## MoNb3S8 (space group No. 160), biaxial ε_∥ = +1.5%, (0001) plane
rVV10 results
electronic density of states near the Fermi level (within about 0.4 eV): 0.695 states/eV per atom
total energy per atom referenced to zero strain: 6.065 meV/atom
mean in-plane stress (negative in compression): 3.230 GPa